{"formula": "YGaC3", "sg": "P6/mmm", "xc": "r²SCAN, for the best-conducting or the mean polarisation", "energy of the lowest plasmon for the best-conducting or the mean polarisation [eV]": 8.96}
{"formula": "Ca3P2 (calcium phosphide)", "sg": "Pnma", "xc": "r²SCAN+rVV10", "theoretical band gap [eV]": 1.42}
{"formula": "Li3AgH", "sg": "P4/mmm", "xc": "r2SCAN", "theoretical band gap [eV]": 0.00}
{"formula": "NaAlSiS4", "sg": "I-4", "xc": "r2SCAN", "static dielectric constant": 6.6}
{"formula": "Cr2S2IBr", "sg": "Pmm2", "xc": "r²SCAN+rVV10", "theoretical band gap [eV]": 0.79}
{"formula": "TaOIBr", "sg": "C2/m", "xc": "r²SCAN+rVV10", "magnetic moment [μB/atom]": 0.00}
{"formula": "cubic BaTiO3", "sg": "Pm-3m", "xc": "r2SCAN", "density [g/cm³]": 6.08, "energy above competing phases [meV/atom]": 9, "cohesive energy [eV/atom]": 6.45, "expt.": "density = 6 g/cm³ (cubic perovskite, approximate)"}
{"formula": "LuMgIn2", "sg": "Cmcm", "xc": "r2SCAN", "volume [Å³/atom]": 23.2}
{"formula": "K4BaBi2", "sg": "R3m", "xc": "r2SCAN", "volume [Å³/atom]": 43.7}
{"formula": "Li2HgSn", "sg": "Fm-3m", "xc": "r²SCAN+rVV10", "remark": "metallic, and in good metals electrons carry most of the heat", "Debye mean of the sound speeds [km/s]": 1.35, "highest sound speed in any direction [km/s]": 3.55, "lowest sound speed in any direction [km/s]": 0.55, "acoustic impedance of a polycrystal [MRayl]": 21.8, "least lattice thermal conductivity at 300 K by Cahill's model [W/(m K)]": 0.44}
{"formula": "Pt2HfO6", "sg": "P-31m", "xc": "r2SCAN", "theoretical band gap [eV]": 2.03}
{"formula": "LiBaBr3", "sg": "Ama2", "xc": "r2SCAN", "electronic permittivity": 3.36}
{"formula": "CaIrN", "sg": "P42/mmc", "xc": "r²SCAN+rVV10", "density [g/cm³]": 8.35, "energy above competing phases [meV/atom]": -64, "cohesive energy [eV/atom]": 5.63, "states at Fermi level [per eV per atom]": 0.32}
{"formula": "SrZn2As2", "sg": "P-3m1", "xc": "HSE06", "magnetic moment [μB/atom]": 0.00}
{"formula": "SrZnSbAs", "sg": "P4/nmm", "xc": "r2SCAN", "formation energy [eV/atom]": -0.78}
{"formula": "TlPN2", "sg": "I-42d", "xc": "r²SCAN+rVV10", "volume [Å³/atom]": 12.9}
{"formula": "DyPt2Ga2", "sg": "P4/nmm", "xc": "r2SCAN", "mean linear thermal expansion at 300 K in the full quasi-harmonic approximation by r2SCAN [10⁻⁶/K]": 11.4, "share of the positive part of the expansion at 300 K that modes with a negative Grüneisen parameter cancel, by r2SCAN [%]": 1}
{"formula": "Cd5Zr2S4Cl10", "sg": "P2", "xc": "r²SCAN+rVV10", "volume [Å³/atom]": 26.2}
{"formula": "InTeI", "sg": "P21/c", "xc": "derived from a calculation of effective masses (r²SCAN on HSE06+D3's structure, without spin-orbit coupling)", "mean electron mass within the layers in r2SCAN [mₑ]": 0.70}
{"formula": "PbSi5O12", "sg": "C2/m", "xc": "r2SCAN", "volume [Å³/atom]": 8.8}
{"formula": "Li2BaAs2", "sg": "I4/mmm", "xc": "HSE06", "theoretical least direct gap [eV]": 1.05}
{"formula": "Ca4Ga2As2S3", "sg": "R-3m", "xc": "r2SCAN", "formation energy [eV/atom]": -1.69}
{"formula": "Na5VS4Cl2", "sg": "Amm2", "xc": "HSE06", "theoretical least direct gap [eV]": 2.44}
{"formula": "CaMg2", "sg": "Fd-3m", "xc": "phonons alone in r²SCAN, at 300 K", "mean free path of electrons at 300 K in r2SCAN [nm]": 16.0}
{"formula": "Na2BaO2", "sg": "P-3m1", "xc": "the Wannier-Mott model (on r²SCAN's masses and permittivity)", "binding energy of the exciton by the Wannier-Mott model [eV]": 0.412, "radius of the exciton by the Wannier-Mott model [Å]": 5.3}
{"formula": "Sc4Au3In", "sg": "Im-3m", "xc": "r2SCAN", "volume [Å³/atom]": 20.1}
{"formula": "Cs3MoN3", "sg": "C2/m", "xc": "r2SCAN", "formation energy [eV/atom]": -0.45}
{"formula": "Ti2Ni3Ge", "sg": "P63/mmc", "xc": "r2SCAN", "formation energy [eV/atom]": -0.52}
{"formula": "LiMgN", "sg": "F-43m", "xc": "r2SCAN", "density-of-states mass of the electrons [mₑ]": 0.83, "electron mass in the lightest direction [mₑ]": 0.39, "electron mass in the heaviest direction [mₑ]": 0.39, "electrons' distance to the next band at their edge [eV]": 5.00, "density-of-states mass of the holes [mₑ]": 6.98, "hole mass in the lightest direction [mₑ]": 1.50}
{"formula": "BaSb8", "sg": "P4/mmm", "xc": "r²SCAN+rVV10, from the optical spectrum", "plasma energy of the free electrons [eV]": 7.04}
{"formula": "LiZn7", "sg": "Fm-3m", "xc": "r2SCAN", "theoretical band gap [eV]": 0.00}
{"formula": "LiZr3O5N", "sg": "P3m1", "xc": "HSE06", "volume [Å³/atom]": 11.4}